{"formula": "discandium trisulfide (Sc2S3)", "sg": "No. 15", "xc": "HSE06 + SOC", "900 K conductivity-to-relaxation-time ratio (undoped) [×10¹⁸ per Ω m s]": 3.8e-05}
{"formula": "PbZr3O4F6", "sg": "No. 225", "case": "at 600 K", "xc": "r²SCAN", "cubic-to-harmonic force ratio in percent at classical thermal displacements": 19, "percentage of the inverse lifetime of heat-carrying phonons due to four-phonon collisions": 13, "wave-like tunneling share of κL in percent": 40}